Calculated properties

| compound | system | method | remark | ⁶⁷Zn quadrupole coupling constant (C_Q) [MHz] | η (EFG) |
|---|---|---|---|---|---|
| low-density amorphous structure of InGaZnO4 at 5.24 grams per cubic centimetre | Zn atom (bonded to 4 O; 3.16 Å from the defect) at interstitial H (charge -1; as H on metal; nearest metals Ga at 1.6 Å, Zn at 3.1 Å, Zn at 3.2 Å, Ga at 3.2 Å and Zn at 3.3 Å) | r2SCAN | such values missed their lab check; a learned potential made the glass; usually not the lowest form at this charge | 22.7 | 0.42 |